* ZrO$_2$:Be (Pca2₁, 3.12% cation-site substitution, 1.56% of O sites vacant for charge balance), (001) layer under equibiaxial strain of -2%, one Zr$_{31}$BeO$_{63}$ special quasi-random cell, domain-wall-free switching with interchange of spacer and polar sublayers: GGA-PBEsol (remark: not checked against measurements) switching barrier 20.9 meV per formula unit, energy of the reversed state relative to the start, with the dopants left in place -12.3 meV per formula unit, spontaneous polarization (half the charge switched along c) 52.1 μC/cm²
* polar o-phase (Pca21) Hf$_{0.5}$Zr$_{0.5}$O$_2$ containing uncompensated O vacancies at a site concentration of 3.12%, (111) layer under equibiaxial strain of +2%, one Hf$_{16}$Zr$_{16}$O$_{62}$ special quasi-random cell, domain-wall-free switching with interchange of spacer and polar sublayers: r²SCAN+rVV10 (remark: not checked against measurements; another path to the same state is lower) switching barrier 90.0 meV per formula unit